First-principles data

| Crystal | Case | Method | Remark | Result |
|---|---|---|---|---|
| a free-standing (101) film of 3 cation layers cut from polar orthorhombic (Pca21) Hf0.5Zr0.5O2 | polar axis c, Hf and Zr in alternate planes, bare, faces named by its polarization as cut | r²SCAN+rVV10 | not checked against measurements; the film left that phase as it relaxed, and what it became depends on the search; the k-mesh can miss a band edge | ionisation potential at the positive polar surface 7.10 eV; ionization potential of the negatively polarized surface 7.03 eV; EA (positive polar face) 3.22 eV; electron affinity of the negative polar surface 3.15 eV; calculated E<sub>g</sub> (counting any surface states) 3.88 eV |
| a free-standing (001) film of 8 cation layers cut from polar orthorhombic (Pca21) ZrO2 | polar axis c, in-plane lattice relaxed, with areas as cut, bare, faces named by its polarization as cut | one-shot HSE06 on r²SCAN+rVV10 orbitals and geometries | not checked against measurements; the film left that phase as it relaxed, and what it became depends on the search; the k-mesh can miss a band edge | ionisation potential at the positive polar surface 8.48 eV; ionization potential of the negatively polarized surface 8.48 eV; EA (positive polar face) 3.06 eV; electron affinity of the negative polar surface 3.05 eV; calculated E<sub>g</sub> (counting any surface states) 5.42 eV |
| unsupported 6-cation-layer HfO<sub>2</sub> (110) slab cleaved from the tetragonal P42/nmc phase | orientation given for a 3.6 × 3.6 × 5.2 Å bulk cell, each surface carrying 1 adsorbed NH<sub>3</sub> per 26 Å² | HSE06 on r²SCAN+rVV10 geometries | not checked against measurements; the film left that phase as it relaxed, and what it became depends on the search; sensitive to the arrangement of H; the k-mesh can miss a band edge | IP (average of both sides) 6.66 eV; mean of the top- and bottom-surface EAs 1.39 eV; calculated E<sub>g</sub> (counting any surface states) 5.28 eV |